clean InP(110) slab, Cl atom (bonded to P and In of the surface) of reacted ClF3 (split into Cl (on In and P), 2 × F (on In) and F (on P)), coverage = 0.68/nm2 | r2SCAN+rVV10 (remark: other products may be lower) | bond length Cl-P (to the surface): 2.16 Å | bond length Cl-In (to the surface): 2.73 Å | height above the adsorbate-free surface's top heavy atom: 1.4 Å
hydroxyl-terminated α-Al2O3(0001) at a bridging OH coverage of 15.3 nm⁻², Si atom (in a molecule with no bond to the surface; bonded to N and 3 C) of intact adsorbed trimethyl(pyrrolidino)silane, coverage = 0.73/nm2 | r2SCAN on r2SCAN+rVV10 geometries | Bader charge of Si (ground state): 2.87 e | Bader charge of Si (with the core hole, counting its charge): 2.13 e | adsorbate's gain of Bader electrons with the core hole (which overstates the charge transfer): 0.06